Simulation summary

TiTaAlC in P-6m2, neutral Ne interstitial, 32-atom cell | PBEsol | density of states within about 0.4 eV of the Fermi level 0.329 states/eV per atom
Sc2AsSb in P63/mmc, Bi substituting for Sb, 1 in 8 | HSE06 (remark: doubtful) | density of states within about 0.4 eV of the Fermi level 0.139 states/eV per atom
Ti5In3 in P63/mcm, neutral N interstitial, 32-atom cell | LDA | density of states within about 0.4 eV of the Fermi level 1.159 states/eV per atom
YC2 in C2/m, N_{C} defect (next to 1 C), 1 out of 16 | SOGGA | density of states within about 0.4 eV of the Fermi level 0.147 states/eV per atom
Co3NiP4 in Pm | r2SCAN+SOC | density of states within about 0.4 eV of the Fermi level 0.513 states/eV per atom
CaCuF5 in P-1 | PBEsol (remark: not the ground state) | density of states within about 0.4 eV of the Fermi level 0.256 states/eV per atom | spin polarisation near the Fermi level 52.12 % | largest spin moment on one atom 0.927 μB
Hf4NbC5 in C2/m, Ti substituting for Hf (site 1 of 2), 1 in 12 | HSE06 | density of states within about 0.4 eV of the Fermi level 0.161 states/eV per atom
LaPd4Ag2 in I4/mmm, Ag_{Pd}^{0} defect, 28 atoms per supercell | r2SCAN+SOC | density of states within about 0.4 eV of the Fermi level 0.364 states/eV per atom
Ti6GaSn2 in P31m, Sn_{Ti}^{0} defect (11-fold site), 27 atoms per supercell | HSE06 | density of states within about 0.4 eV of the Fermi level 0.548 states/eV per atom
C15 ScAl2 in Fd-3m | PBEsol | density of states within about 0.4 eV of the Fermi level 0.552 states/eV per atom
SrMnNiAs2 in I-4m2 | PBEsol | density of states within about 0.4 eV of the Fermi level 0.700 states/eV per atom | spin polarisation near the Fermi level 14.07 % | largest spin moment on one atom 2.824 μB
TiMoAl4 in I-4m2, W_{Mo} defect, 1 out of 4 | r2SCAN | density of states within about 0.4 eV of the Fermi level 0.560 states/eV per atom
TiMo5PtAl in Pmm2, V_{Ti}^{0} defect, 32 atoms per supercell | PBEsol | density of states within about 0.4 eV of the Fermi level 0.906 states/eV per atom
Ge7SiC4 in P3m1, V_{C}^{0} defect (site 4 of 4), 36 atoms per supercell | BEEF-vdW | density of states within about 0.4 eV of the Fermi level 0.218 states/eV per atom
Ba4AgZn in P4/mmm, Pd substituting for Ag, 11.1% Pd | LDA | density of states within about 0.4 eV of the Fermi level 0.948 states/eV per atom
Pt2S2SeTe in P2/m, Pt_{Te}^{0} defect, 24 atoms per supercell | r2SCAN+rVV10 | density of states within about 0.4 eV of the Fermi level 0.115 states/eV per atom